DFT results

Compound & Case & Functional & Remark & per-cell infrared absorption intensity for light polarized normal to the surface [km/mol] \\
\hline
α-cristobalite SiO$_2$(101) with a single-silanol density of 4.9 nm⁻² & band of the symmetric Mo-Cl stretch of Cl bonded to Mo (mixed with the Mo-S stretch of SH bonded to Mo; one mode per cell) at the reacting site after the step O-MoCl4* + H2S → O-MoCl3(SH)* + HCl (earlier: MoCl5 binds at O-H and loses Cl as HCl), in-plane cell area of 1.6 nm² & PBEsol & not checked against measurements; the product may have lower forms & 23 \\